Calculations on hexagonal Dy₅Ge₃B in P6₃/mcm, no. 193 with DFT (r2SCAN) yield a size of the B NMR quadrupolar coupling CQ of 0.579 MHz and a highest-frequency B NQR line of 0.290 MHz.
With DFT (r2SCAN), we obtain for orthorhombic CsNaHfO₃ in Cmcm, no. 63 a size of the Na NMR quadrupolar coupling CQ of 1.18 MHz, a highest-frequency Na NQR line of 0.599 MHz, a zz component of the Hf electric-field-gradient tensor in its principal axis system of -15.1 ×10²¹ V/m², an EFG asymmetry parameter η at the Hf site of 1, a size of the Hf NMR quadrupolar coupling CQ of 1231 MHz and a highest-frequency Hf NQR line of 235 MHz.
Calculations on tetragonal ScPd₅Ga₂ in I4/mmm, no. 139 with DFT (r2SCAN) yield a size of the Ga NMR quadrupolar coupling CQ of 16.3 MHz and a highest-frequency Ga NQR line of 8.16 MHz.
With DFT (r2SCAN), we obtain for MnCuAl2 in P4/mmm a size of the Cu NMR quadrupolar coupling CQ of 5.24 MHz, a highest-frequency Cu NQR line of 2.62 MHz and a zz component of the Al electric-field-gradient tensor in its principal axis system of -0.02 ×10²¹ V/m².
With DFT (r2SCAN), we obtain for rhombohedral Hf₂GaN in R3̄m, no. 166 a size of the Ga NMR quadrupolar coupling CQ of 67.3 MHz, a highest-frequency Ga NQR line of 33.6 MHz, a zz component of the N electric-field-gradient tensor in its principal axis system of -0.16 ×10²¹ V/m², an EFG asymmetry parameter η at the N site of 0.00, a size of the N NMR quadrupolar coupling CQ of 0.080 MHz and a highest-frequency N NQR line of 0.060 MHz.
With DFT (r2SCAN), we obtain for tetragonal TiCuSn in I4/mmm, no. 139 a size of the Cu NMR quadrupolar coupling CQ of 9.89 MHz, a highest-frequency Cu NQR line of 5.03 MHz, a zz component of the Sn electric-field-gradient tensor in its principal axis system of 7.00 ×10²¹ V/m² and an EFG asymmetry parameter η at the Sn site of 0.00.
Calculations on tetragonal Nb₅Ga₂Ge in I4/mcm, no. 140 with DFT (r2SCAN) yield a size of the Ge NMR quadrupolar coupling CQ of 49.0 MHz and a highest-frequency Ge NQR line of 8.16 MHz.
With DFT (r2SCAN), we obtain for BiMgIn2O6 in R3 a size of the Mg NMR quadrupolar coupling CQ of 2.18 MHz and a highest-frequency Mg NQR line of 0.655 MHz.
With DFT (r2SCAN), we obtain for monoclinic MnPd₂Au₆ in C2/m, no. 12 a size of the Pd NMR quadrupolar coupling CQ of 43.9 MHz and a highest-frequency Pd NQR line of 13.1 MHz.
With r2SCAN+U, we obtain for orthorhombic KCuAlF₆ in Pnma, no. 62 a size of the Cu NMR quadrupolar coupling CQ of 143 MHz, a highest-frequency Cu NQR line of 72.5 MHz, a zz component of the Al electric-field-gradient tensor in its principal axis system of 1.51 ×10²¹ V/m², an EFG asymmetry parameter η at the Al site of 0.20, a size of the Al NMR quadrupolar coupling CQ of 5.34 MHz and a highest-frequency Al NQR line of 1.59 MHz.
With DFT (r2SCAN), we obtain for monoclinic Tl₃AlCr₂Se₆ in C2/m, no. 12 a size of the Cr NMR quadrupolar coupling CQ of 2.63 MHz and a highest-frequency Cr NQR line of 1.32 MHz.
Calculations on trigonal YAgAu₂Zn₂ in P3̄m1, no. 164 with DFT (r2SCAN) yield a size of the Zn NMR quadrupolar coupling CQ of 17.1 MHz and a highest-frequency Zn NQR line of 5.14 MHz.
With DFT (r2SCAN), we obtain for monoclinic KSrRhO₃ in C2/m, no. 12 a size of the Sr NMR quadrupolar coupling CQ of 15.1 MHz, a highest-frequency Sr NQR line of 2.49 MHz, a zz component of the Rh electric-field-gradient tensor in its principal axis system of -3.59 ×10²¹ V/m² and an EFG asymmetry parameter η at the Rh site of 0.44.
With DFT (r2SCAN), we obtain for tetragonal BaPt₂Zn₂ in I4/mmm, no. 139 a size of the Zn NMR quadrupolar coupling CQ of 6.55 MHz and a highest-frequency Zn NQR line of 1.96 MHz.
With r2SCAN+U, we obtain for Sc2V2O7 in C2/m a size of the V NMR quadrupolar coupling CQ of 6.68 MHz and a highest-frequency V NQR line of 1.43 MHz.
Calculations on orthorhombic Pd₄SbAs in Cmc2₁, no. 36 with DFT (r2SCAN) yield a size of the As NMR quadrupolar coupling CQ of 35.8 MHz and a highest-frequency As NQR line of 20.5 MHz.
Calculations on triclinic CuNbO₃Cl in P1̄, no. 2 with r2SCAN+U yield a size of the Nb NMR quadrupolar coupling CQ of 66.7 MHz, a highest-frequency Nb NQR line of 11.0 MHz, a zz component of the Cl electric-field-gradient tensor in its principal axis system of -11.5 ×10²¹ V/m², an EFG asymmetry parameter η at the Cl site of 0.57, a size of the Cl NMR quadrupolar coupling CQ of 22.7 MHz and a highest-frequency Cl NQR line of 12.0 MHz.
Calculations on CoSbSe in Pmn21 with DFT (r2SCAN) yield a size of the Sb NMR quadrupolar coupling CQ of 472 MHz, a highest-frequency Sb NQR line of 141 MHz, a zz component of the Se electric-field-gradient tensor in its principal axis system of 12.0 ×10²¹ V/m² and an EFG asymmetry parameter η at the Se site of 0.99.
With DFT (r2SCAN), we obtain for CsRb2KV2O7 in C2/m a size of the Rb NMR quadrupolar coupling CQ of 9.09 MHz, a highest-frequency Rb NQR line of 4.68 MHz, a zz component of the K electric-field-gradient tensor in its principal axis system of -3.32 ×10²¹ V/m², an EFG asymmetry parameter η at the K site of 0.25, a size of the K NMR quadrupolar coupling CQ of 4.84 MHz and a highest-frequency K NQR line of 2.45 MHz.
Calculations on orthorhombic Cs₂KNaSe₂ in Ibam, no. 72 with r2SCAN+rVV10 yield a size of the K NMR quadrupolar coupling CQ of 2.12 MHz, a highest-frequency K NQR line of 1.06 MHz, a zz component of the Na electric-field-gradient tensor in its principal axis system of -0.23 ×10²¹ V/m², an EFG asymmetry parameter η at the Na site of 0.71, a size of the Na NMR quadrupolar coupling CQ of 0.588 MHz and a highest-frequency Na NQR line of 0.318 MHz.
With r2SCAN+rVV10, we obtain for orthorhombic K₄AuOCl in Cmcm, no. 63 a size of the Cl NMR quadrupolar coupling CQ of 1.70 MHz and a highest-frequency Cl NQR line of 0.861 MHz.
Calculations on rhombohedral Cs₂AlTe₃O₁₂ in R3̄m, no. 166 with DFT (r2SCAN) yield a size of the Al NMR quadrupolar coupling CQ of 1.29 MHz, a highest-frequency Al NQR line of 0.386 MHz, a zz component of the Te electric-field-gradient tensor in its principal axis system of -20.2 ×10²¹ V/m² and an EFG asymmetry parameter η at the Te site of 0.21.
With r2SCAN+rVV10, we obtain for monoclinic C₁₀H₆Br₂Cl₂CuI₂N₂ in C2/c, no. 15 a size of the Cl NMR quadrupolar coupling CQ of 24.6 MHz and a highest-frequency Cl NQR line of 12.6 MHz.
With DFT (r2SCAN), we obtain for BaCo6S8 in R-3 a size of the Co NMR quadrupolar coupling CQ of 31.8 MHz and a highest-frequency Co NQR line of 6.75 MHz.